First-principles data

Q: What does DFT (PBEsol) give for Mg3Y2CuAu (space group C2, monoclinic) (Amm2 ordered phase)?
A: The theoretical VBM–CBM gap is 0.00 eV.

Task: estimate the hybrid DFT (HSE06) result for Ru2AgCu3 (space group Amm2, orthorhombic) (uniaxial [001] strain of +3%).
Answer: theoretical VBM–CBM gap 0.00 eV